DFT results

LiMnSb (P4/nmm, tetragonal), neutral hydrogen interstitial defect, 24-atom cell | HISS | calculated largest eigenvalue gap in the neighborhood of the Fermi level: 0.618 eV | calculated electronic gap between occupied and empty levels: 0.618 eV | net spin magnetisation per cell: 1 Bohr magnetons | highest spin magnetic moment among all atomic sites: 4.598 Bohr magnetons
V2WSiGe5 (P1, triclinic) | DFT-LDA (remark: doubtful: it includes the strain energy of another functional's geometry) | E_f: -0.21 eV/atom
Ba3YSb3 (C2/c, monoclinic), neutral yttrium vacancy, 28-atom cell, from the pure elements | HSE (remark: doubtful: it includes the strain energy of another functional's geometry) | energy of formation: 4.97 eV
La3Ag3Zn8 (C2/m, monoclinic), neutral zinc-on-lanthanum antisite (site 1 of 2), 28-atom cell | r²SCAN | density of electronic states g(E) within roughly 0.4 eV on either side of the Fermi level: 0.474 states/eV per atom
Ti4AlC2O (Amm2) | r²SCAN+rVV10 | density of electronic states g(E) within roughly 0.4 eV on either side of the Fermi level: 0.342 states/eV per atom
CuFeSb (R-3m, rhombohedral), palladium substituting for copper (6-fold site), 1 in 8 | HSE (remark: doubtful: it includes the strain energy of another functional's geometry) | ΔE_sub: -0.78 eV
ZrTi4Mn (C2/m), Ta substituting for Zr, 25% Ta | DFT-LDA | density of electronic states g(E) within roughly 0.4 eV on either side of the Fermi level: 1.076 states/eV per atom
BaYMnS4 (P21/m) | GGA-PBEsol | density of electronic states g(E) within roughly 0.4 eV on either side of the Fermi level: 0.272 states/eV per atom | spin polarization P close to the Fermi level: 93.26 % | highest spin magnetic moment among all atomic sites: 3.135 Bohr magnetons
Sc4Ru2PdGa (R-3m, rhombohedral), (11-20) slab, 9.1 Å film | HSE | vacuum work function: 3.75 eV
ordered Ga0.75Al0.25P (C2221, orthorhombic), lead substituting for aluminum, 1 in 8 | vdW-DF-C09 (remark: doubtful: it includes the strain energy of another functional's geometry) | ΔE_sub: 2.84 eV
BaCaZn (I4mm) | DFT-LDA | lowest optical phonon frequency at Γ (imaginary shown as negative): 89.47 1/cm
Mg4PdBi, slab cut parallel to the (001) plane, about 10 Å thick (on the ordered crystal's own axes), with Zn for the outermost Mg | GGA-PBEsol | calculated VBM–CBM gap: 0.00 eV
Y6P3TeSe2 (P-1, triclinic), bromine substituting for selenium, 1 in 6 | SCAN+rVV10 | density of electronic states g(E) within roughly 0.4 eV on either side of the Fermi level: 0.333 states/eV per atom
Pd4NiAlP (P4/mmm, tetragonal), copper substituting for palladium, 1 in 16 | r²SCAN+rVV10 | ΔE_sub: 0.81 eV
Hf3Zr2CN4 (R3m, rhombohedral) | r²SCAN | density of electronic states g(E) within roughly 0.4 eV on either side of the Fermi level: 0.275 states/eV per atom
BaGeAs2 (I-42d, tetragonal) | PBEsol+D3(BJ) | E_f: -0.64 eV/atom